First-principles data

According to HISS, the Cl_O defect in amorphous InGaZnO4 with a low mass density of 5.24 g cm⁻³ (threefold O site in the pristine host, with Ga at 1.82 Å and In at 2.15 and 2.19 Å) (remark: a learned potential made the glass; not checked against measurements; one site in one model) has an incorporation energy of ½Cl2 into the O vacancy (initial charge 0, final charge +1, Fermi energy at the CBM, negative if exothermic) of -2.56 eV and an incorporation energy of ½Cl2 into the O vacancy (initial charge +2, final charge +1, Fermi energy at the CBM, negative if exothermic) of -3.93 eV.